Crystal; System; Functional; Remark; Result
BP (F-43m) with C on 1.56% of the P sites (6.7×10²⁰ cm⁻³); periodic array of neutral dopants, at the undoped r2SCAN lattice, no spin-orbit coupling; TASK on r2SCAN geometries; the same calculation in HSE06 missed its lab check; "optical mass m_opt of the pristine host in the rigid-band approximation (RBA) at equivalent hole doping 0.354 m₀; unscreened plasma frequency ħω_p (rigid-band model of the undoped host, same hole density) 1.62 eV"
InAlP2 (P-4m2) with Si on 3.12% of the In sites (3.4×10²⁰ cm⁻³); ordered alloy, periodic array of neutral dopants, at the undoped r2SCAN lattice, no spin-orbit coupling; DFT-r2SCAN; "the same calculation in HSE06 missed its lab check; the sampled k-points may miss some valleys"; "optical effective mass m*_opt of the dopant-free host with as many extra electrons and a uniform neutralizing background 0.427 m₀; unscreened Drude plasma energy with the dopants replaced by jellium at the same free-electron density 1.05 eV"
Si3Ge (P-4m2) with Bi on 0.521% of the Si sites (1.9×10²⁰ cm⁻³); ordered alloy, periodic array of neutral dopants, site beside 2 Si and 2 Ge, at the undoped r2SCAN lattice, site symmetry mm2, no spin-orbit coupling; DFT-r2SCAN; "the same calculation in HSE06 missed its lab check; another form is close in energy, and other methods may prefer it"; "rigid-band electron optical effective mass of the undoped host at equal carrier density 0.450 m₀; ħω_p (unscreened, undoped host in the RBA, equal electron density) 0.759 eV"